compound	system	method	remark	isotropic ¹⁷⁷Hf hyperfine coupling a [MHz]	axial ¹⁷⁷Hf hyperfine coupling b (A∥ = a + 2b) [MHz]
monoclinic hafnium oxide	Hᵢ-Zr_Hf associate, charge 0, spin 1/2, about C1 symmetry, nucleus: Hf with 7 O at 2.05 to 2.25 Å, 3.34 Å from the atom with the most spin	DD-PBE0 on HSE06 geometries	hardly checked against measurements for such a metal; this charge is never the stable one; the isotropic part lacks core polarization	14.6	-0.56